Simulation summary

With HSE06 (relaxed in HSE06), we obtain for amorphous Ga-Zn-O (Ga:Zn = 1:5) containing one interstitial O2 molecule (remark: a learned potential made the glass; not checked against measurements; it may sooner change its charge at most sites; a lower hop is often missed; one hop doesn't show how mobile it is) a std. dev. among sites neighboring voids of the lowest single-hop Ea for O2 migration (charge 0) of 0.45 eV.

Calculations on an interstitial O2 molecule in amorphous In-Ga-Zn oxide (In:Ga:Zn = 1:2:1) with DD-PBE0 (remark: a learned potential made the glass; not checked against measurements; it may sooner change its charge at most sites; a lower hop is often missed; one hop doesn't show how mobile it is; the sites that gave a value needn't be typical) yield a std. dev. among sites neighboring voids of the lowest single-hop Ea for O2 migration (charge 0) of 1.04 eV.

Calculations on an interstitial N2 molecule in amorphous In-Ga-Zn oxide (In:Ga:Zn = 4:2:3) with HISS (remark: a learned potential made the glass; not checked against measurements; a lower hop is often missed; one hop doesn't show how mobile it is) yield a std. dev. among sites neighboring voids of the lowest single-hop Ea for N2 migration (charge 0) of 0.74 eV.

Calculations on amorphous In-Ga-O (In:Ga = 1:2) containing one interstitial N2 molecule with HSE06 (relaxed in HSE06) (remark: a learned potential made the glass; not checked against measurements; a lower hop is often missed; one hop doesn't show how mobile it is) yield a std. dev. among sites neighboring voids of the lowest single-hop Ea for N2 migration (charge 0) of 0.70 eV.

Calculations on an interstitial O2 molecule in amorphous In-Ga-Zn oxide (In:Ga:Zn = 3:2:1) with HISS (remark: a learned potential made the glass; not checked against measurements; it may sooner change its charge at most sites; a lower hop is often missed; one hop doesn't show how mobile it is; the sites that gave a value needn't be typical) yield a std. dev. among sites neighboring voids of the lowest single-hop Ea for O2 migration (charge 0) of 0.45 eV.